α-As2Te3 (C2/m), -2% biaxial strain in the (001) plane | HSE06+D3 | lowest optical phonon at the zone centre (negative if imaginary): 37.59 cm⁻¹
monoclinic Nb₄AsP₃ (C2, #5) | r²SCAN | density: 6.856 g/cm³ | mean distance to the nearest neighbour: 2.545 Å | lattice constant a: 4.763 Å | lattice constant b: 11.52 Å | lattice constant c: 4.763 Å | β of the conventional cell: 90.39 °
YGaCO (R-3m), on the lattice of ScGaCO | r²SCAN-L | calculated band gap: 0.8 eV
tetragonal RuWO₅ (I4mm, #107) | OFR2 | calculated band gap: 0.0 eV